compound, space group, case, theory, calculated band gap [eV]
MoPt4 (1 1 0), "I4/mmm, no. 139", 3.9 Å thick film, DFT-r2SCAN, 0.00
Ag6LaSr2 (10-10), "P6/mmm, no. 191", 21.3 Å thick film, HISS, 0.00
TaMo, P4/nmm, "(100) surface, 9.6 Å film", DFT-HSE06, 0.00
Ga2Al3O8, C2/m, "(100) surface, 4.5 Å film", HISS, 0.00
AuGa2RhSr, "P4/nmm, no. 129", -, DFT-HSE06, 0.00
Ag5MgSr, -, "(100)-oriented film, roughly 7 Å in thickness, outermost Ag sites occupied by Au", MVS, 0.00
MoSiTi (10-10), "P-62m, no. 189", 11.9 Å thick film, HSE12s, 0.00
ordered BaAgAs0.5Sb0.5 (11-20), "P-6m2, no. 187", 7.0 Å thick film, r²SCAN+D3(BJ)-ATM, 0.27